compound & case & functional & result \\
\hline
first intermediate in the aqueous cleavage of the Si-O bond of Si(CH3)(OH)2-OSiH3 (a cluster model of a low-k organosilicate) by HF & 3 further explicit waters, etchant at 1 mol/L, associative path; at this point: adduct & B3LYP-D4/C-PCM & Si-O distance (bond to the leaving group) 1.814 Å; Si-F distance (new bond) 1.772 Å; angle between the new bond and the bond to the leaving group 173 degrees \\
third transition state in the aqueous cleavage of the Si-O bond of Si(OH)3-OAl(OH)2(H2O) (a cluster model of a silicate of Al) by HF with H3O⁺ & 3 further explicit waters, etchant at 1 mol/L, its parts already together, associative path; at this point: Si-O breaks & B3LYP-D4/C-PCM & Si-O distance (bond to the leaving group) 2.318 Å; magnitude of the imaginary frequency 111 cm-1 \\